DFT results

According to DFT (r2SCAN), an O atom (bonded to 3 In; 3.19 Å from the defect) at interstitial H (charge -1; as H on metal; nearest metals Zn at 1.7 Å, In at 2.2 Å, In at 2.2 Å, Ga at 2.9 Å and In at 3.3 Å) in InGaZnO4 (amorphous, low density, 4.75 g/cm³) (remark: not checked against measurements; a learned potential made the glass; usually not the lowest form at this charge; includes a lasting rearrangement of the glass; without the cell's charged background, about 0.2 eV higher per unit of positive charge; with the core hole its sign may differ) has an initial-state contribution to the O 1s binding energy shift from the average over O atoms in the defect-free film of -0.84 eV and an initial-state chemical shift of the O 1s XPS binding energy from the same atom's defect-free value of -0.23 eV.